1. TiSi2 in Fddd, randomly placed Cl atoms on Si sites, 2.9 per 100 lattice sites, or 4% of the Si sites: DFT-PBEsol shortest distance from Cl to the nearest Cl 2.76 Å, shortest distance from Cl to the nearest Ti 2.44 Å, shortest distance from Cl to the nearest Si 2.49 Å, shortest distance from Ti to the nearest Ti 3.05 Å, shortest distance from Ti to the nearest Si 2.47 Å, shortest distance from Si to the nearest Si 2.37 Å